DFT results

Formula	Space group	System	Method	Remark	Result
monoclinic HfO2	P21/c	(Cu_i + La_Hf) complex, net spin 0 μB at charge 0 and 1 μB at charge -1, in a metastable form at charge 0	HISS	one charge is never the lowest (negative U); the host also self-traps holes; such values missed their lab check	vertical transition energy for radiative hole capture, initial charge state -1 4.54 eV
3C-SiC	-	Ru_Si center, net spin 1 μB at charge +1 and 0 μB at charge 0	DD-r2SCAN	such values missed their lab check	classical (Franck-Condon) emission energy for radiative electron capture at charge +1 1.40 eV; E_abs for electron photoemission to the conduction band from q = 0 (vertical) 1.86 eV; vertical transition energy for radiative hole capture, initial charge state 0 0.74 eV; vertical optical ionization energy, hole to the valence band, initial charge state +1 1.20 eV
zinc-blende GaAs	F-43m	S on As's site next to a vacancy of Ga, net spin 1 μB at charge -1 and 0 μB at charge -2	HISS	such values missed their lab check	classical (Franck-Condon) emission energy for radiative electron capture at charge -1 0.64 eV; E_abs for electron photoemission to the conduction band from q = -2 (vertical) 1.25 eV; vertical transition energy for radiative hole capture, initial charge state -2 0.46 eV; vertical optical ionization energy, hole to the valence band, initial charge state -1 1.08 eV
aluminum nitride AlN	-	(H_i + O_N) complex, net spin 1 μB at charge +1 and 0 μB at charge 0	HISS	one charge is never the lowest (negative U); such values missed their lab check	classical (Franck-Condon) emission energy for radiative electron capture at charge +1 2.98 eV; E_abs for electron photoemission to the conduction band from q = 0 (vertical) 6.17 eV; vertical transition energy for radiative hole capture, initial charge state 0 0.45 eV; vertical optical ionization energy, hole to the valence band, initial charge state +1 3.63 eV
Si	-	(Cl_i + As_Si) complex, net spin 1 μB at charge +1 and 0 μB at charge 0, in a metastable form at charge 0	HISS	one charge is never the lowest (negative U); such values missed their lab check	classical (Franck-Condon) emission energy for radiative electron capture at charge +1 0.10 eV; E_abs for electron photoemission to the conduction band from q = 0 (vertical) 0.68 eV; vertical transition energy for radiative hole capture, initial charge state 0 0.74 eV; vertical optical ionization energy, hole to the valence band, initial charge state +1 1.32 eV
monoclinic ZrO2	-	Pt_Zr center, net spin 2 μB at charge +2 and 1 μB at charge +1	DFT (r2SCAN)	the same atoms are lower as another defect; one charge would lose its carrier to a band; such energies were too low in their lab check	classical (Franck-Condon) emission energy for radiative electron capture at charge +2 3.74 eV
indium gallium zinc oxide InGaZnO4	P2/m	(F_i + Al_Ga) complex, with its cations ordered, net spin 1 μB at charge 0 and 0 μB at charge -1	DFT (r2SCAN)	such energies were too low in their lab check	classical (Franck-Condon) emission energy for radiative electron capture at charge 0 1.06 eV; vertical optical ionization energy, hole to the valence band, initial charge state 0 0.73 eV
diamond (C)	-	(Vac_C + B_C) complex, net spin 1 μB at charge -2 and 0 μB at charge -3	HISS	the pair isn't bound at some charges; an unsure charge correction; such values missed their lab check	classical (Franck-Condon) emission energy for radiative electron capture at charge -2 0.21 eV; E_abs for electron photoemission to the conduction band from q = -3 (vertical) 0.62 eV; vertical transition energy for radiative hole capture, initial charge state -3 5.40 eV; vertical optical ionization energy, hole to the valence band, initial charge state -2 5.81 eV
HfSiO4	I41/amd	La on Hf's site, net spin 1 μB at charge 0 and 0 μB at charge -1	DD-r2SCAN	such values missed their lab check	classical (Franck-Condon) emission energy for radiative electron capture at charge 0 5.59 eV; E_abs for electron photoemission to the conduction band from q = -1 (vertical) 8.32 eV; vertical transition energy for radiative hole capture, initial charge state -1 0.26 eV; vertical optical ionization energy, hole to the valence band, initial charge state 0 3.00 eV
monoclinic Ga2O3	-	(Vac_Ga + Ca_Ga) complex, on the Ga site with 4 O neighbours at a mean 1.84 Å and the Ga site with 6 O neighbours at a mean 2.00 Å, net spin 2 μB at charge 0 and 1 μB at charge -1	DFT (r2SCAN)	the same atoms are lower as another defect; the spin is unsure; the host also self-traps holes; such energies were too low in their lab check	vertical transition energy for radiative hole capture, initial charge state -1 0.17 eV; vertical optical ionization energy, hole to the valence band, initial charge state 0 1.93 eV
wurtzite GaN	P63mc	Al on Ga's site next to Zn on Ga's site, net spin 1 μB at charge 0 and 0 μB at charge -1	hybrid DFT (HSE06)	such energies were too low in their lab check	classical (Franck-Condon) emission energy for radiative electron capture at charge 0 2.30 eV; vertical optical ionization energy, hole to the valence band, initial charge state 0 0.91 eV
hexagonal La2O3	P-3m1	N on O's site, net spin 2 μB at charge +3 and 1 μB at charge +2	DD-r2SCAN	one charge is never the lowest (negative U); the host also self-traps holes; such values missed their lab check	vertical transition energy for radiative hole capture, initial charge state +2 0.66 eV; vertical optical ionization energy, hole to the valence band, initial charge state +3 3.38 eV
bixbyite In2O3	Ia-3	Mo on In's site next to a vacancy of In, on the In site with 6 O neighbours at a mean 2.18 Å and the In site with 6 O neighbours at a mean 2.19 Å, net spin 1 μB at charge +1 and 0 μB at charge 0	DFT (r2SCAN)	one charge is never the lowest (negative U); such energies were too low in their lab check	classical (Franck-Condon) emission energy for radiative electron capture at charge +1 0.43 eV
low quartz (SiO2)	-	(F_O + C_Si) complex, net spin 0 μB at charge +1 and 1 μB at charge 0, in a metastable form at charge 0	HISS	such values missed their lab check	classical (Franck-Condon) emission energy for radiative electron capture at charge +1 1.08 eV; E_abs for electron photoemission to the conduction band from q = 0 (vertical) 5.86 eV; vertical transition energy for radiative hole capture, initial charge state 0 3.12 eV; vertical optical ionization energy, hole to the valence band, initial charge state +1 7.90 eV
antiferrodistortive SrTiO3	-	Rh_Ti center, net spin 3 μB at charge +2 and 2 μB at charge +1	DD-r2SCAN	depends on the cell's size; may include a distortion of the host itself; such values missed their lab check	classical (Franck-Condon) emission energy for radiative electron capture at charge +2 2.19 eV; vertical optical ionization energy, hole to the valence band, initial charge state +2 1.56 eV
HfZrO4	Pc	Cr on Hf's site, net spin 2 μB at charge 0 and 3 μB at charge -1	DD-r2SCAN	the host also self-traps holes; such values missed their lab check	vertical transition energy for radiative hole capture, initial charge state -1 0.63 eV; vertical optical ionization energy, hole to the valence band, initial charge state 0 3.20 eV
alpha-Al2O3	-	Be_Al center, net spin 2 μB at charge +1 and 1 μB at charge 0	hybrid DFT (HSE06)	such energies were too low in their lab check	classical (Franck-Condon) emission energy for radiative electron capture at charge +1 6.01 eV; vertical optical ionization energy, hole to the valence band, initial charge state +1 2.10 eV
beta-Si3N4	-	(Ti_Si + Mg_Si) complex, net spin 1 μB at charge -1 and 0 μB at charge -2	HISS	such values missed their lab check	classical (Franck-Condon) emission energy for radiative electron capture at charge -1 3.77 eV; E_abs for electron photoemission to the conduction band from q = -2 (vertical) 5.77 eV; vertical transition energy for radiative hole capture, initial charge state -2 0.85 eV; vertical optical ionization energy, hole to the valence band, initial charge state -1 2.86 eV
anatase TiO2	I41/amd	vacancy of Ti, net spin 1 μB at charge -3 and 0 μB at charge -4	hybrid DFT (HSE06)	one charge is never the lowest (negative U); such energies were too low in their lab check	classical (Franck-Condon) emission energy for radiative electron capture at charge -3 0.88 eV
cubic Y2O3	-	Sb_Y center, on the Y site with 6 O neighbours at a mean 2.28 Å, net spin 1 μB at charge -1 and 0 μB at charge -2	DFT (r2SCAN)	one charge is never the lowest (negative U); the host also self-traps holes; such energies were too low in their lab check	vertical transition energy for radiative hole capture, initial charge state -2 2.50 eV; vertical optical ionization energy, hole to the valence band, initial charge state -1 4.63 eV